the gas-phase protolysis WH2Cp2 + CH3CH2OH → WH(CH3CH2O)Cp2 + H2 was studied in transition-state theory with Eckart tunneling on ωB97M-V//ωB97X-D3(BJ) (remark: this method missed its lab check on rates), where its log₁₀ reaction probability per collision (100 °C, high-pressure limit) equals -36.7, its log₁₀ reaction probability per collision (200 °C, high-pressure limit) equals -30.2, its log₁₀ reaction probability per collision (300 °C, high-pressure limit) equals -25.9 and its log₁₀ reaction probability per collision (400 °C, high-pressure limit) equals -22.8.
Within transition-state theory with Eckart tunneling on ωB97M-V//ωB97X-D3(BJ), the gas-phase insertion Pt(CH3)3Cp + SiF2 → Pt(SiF2CH3)(CH3)2Cp (remark: this method missed its lab check on rates; spin-contaminated; may be far slower at low pressure) is found to have a log₁₀ reaction probability per collision (100 °C, high-pressure limit) of -20.1, a log₁₀ reaction probability per collision (200 °C, high-pressure limit) of -17.1, a log₁₀ reaction probability per collision (300 °C, high-pressure limit) of -15.0 and a log₁₀ reaction probability per collision (400 °C, high-pressure limit) of -13.6.
Within transition-state theory with Eckart tunneling on ωB97M-V//ωB97X-D3(BJ), the gas-phase reaction WCl5 + SiH3OH → W(OSiH3)Cl4 + HCl (second reactant: a molecular model of a lone silanol, in its smallest model; surface modeled: silica) (remark: not checked against measurements; strong spin-orbit coupling is left out) is found to have a log₁₀ reaction probability per collision (100 °C, high-pressure limit) of -4.8, a log₁₀ reaction probability per collision (200 °C, high-pressure limit) of -4.9, a log₁₀ reaction probability per collision (300 °C, high-pressure limit) of -4.9 and a log₁₀ reaction probability per collision (400 °C, high-pressure limit) of -4.9.
Within transition-state theory with Eckart tunneling on ωB97M-V//ωB97X-D3(BJ), the gas-phase protolysis BCl(OCH3)2 + CH3OH → B(OCH3)3 + HCl (remark: this method missed its lab check on rates) is found to have a log₁₀ reaction probability per collision (100 °C, high-pressure limit) of -9.0, a log₁₀ reaction probability per collision (200 °C, high-pressure limit) of -8.4, a log₁₀ reaction probability per collision (300 °C, high-pressure limit) of -7.9 and a log₁₀ reaction probability per collision (400 °C, high-pressure limit) of -7.5.